formula  functional  remark  r(Sb-P), leaving ligand, reactant geometry [Å]  total Mayer-Wiberg bond order to the leaving ligand  total Bader charge of the departing ligand in the reactant complex [e]  electronic dissociation energy to unrelaxed fragments [kJ/mol]
the gas-phase reaction SbCl3(PH3) → SbCl3 + PH3  PBE0-D3(BJ)  a ligand is only loosely held  3.310  0.14  0.06  27